Calculations on a single Hf adatom on the Ru(10-10) surface with GGA-PBEsol yield a d$_{TS}$(ad–Ru), shortest, lowest-barrier hop of 2.38 Å, a z$_{TS}$ − z$_{top}$(clean) for the lowest-barrier hop of 1.52 Å, a q$_{Bader}$ at the saddle point of the easiest hop of 1.14 e and an abs(m$_{s}$) of the adatom from Hirshfeld partitioning, saddle point of the lowest-barrier hop of 0.00 μB.